S<sub>6</sub>SeSn<sub>2</sub>TaTeV (space group P3m1), (0001) in-plane biaxial strain of +2.4% | rVV10 | lattice constant a: 3.714 angstrom | c-axis lattice parameter: 23.94 angstrom | density ρ: 5.040 g/cm3 | mean nearest-neighbour distance: 2.590 angstrom | shortest S–neighbor distance in the first coordination shell: 2.386 angstrom | maximum first-shell S–neighbour separation r<sub>max</sub>: 2.621 angstrom
ordered Sc<sub>0.25</sub>In<sub>0.25</sub>Al<sub>0.5</sub>N (space group I-4) | MACE-MPA-0 (machine-learned potential) | formation energy per atom: -1.08 eV/atom
Hf<sub>3</sub>Ni<sub>2</sub>Si<sub>3</sub> (space group Cmcm), +1.5% biaxial (001) strain at constant perpendicular cell length | PBE+SOC | electronic DOS in a window of about ±0.4 eV centered on the Fermi energy: 0.483 states/eV per atom
ordered HfI<sub>1.5</sub>Br<sub>1.5</sub> (space group Pm) | r²SCAN (remark: doubtful) | electronic DOS in a window of about ±0.2 eV centered on the Fermi energy: 0.319 states/eV per atom